DFT results

When vacancy-mediated Zn diffusion in diniobium nitride [P-31m] (Nb-site species + V_Nb pair, chemical-potential range cut off by elemental precipitation or spontaneous vacancies, stability against other compounds not imposed) is calculated with RPBE on r2SCAN geometries (remark: the same calculation in r2SCAN missed its lab check; diffusion in real samples may be far faster), the diffusion activation energy at the equilibrium vacancy concentration under Nb-rich conditions is 5.43 eV and the diffusion activation energy at the equilibrium vacancy concentration under N-rich conditions is 4.21 eV.